Simulation summary

| compound | space group | system | method | emission width at 300 K (hole capture at charge 0) [eV] |
|---|---|---|---|---|
| CuGaTeS | Cc, no. 9 | silicon substituting for gallium (Si(Ga)) | r2SCAN with HSE06 band edges | 0.39 |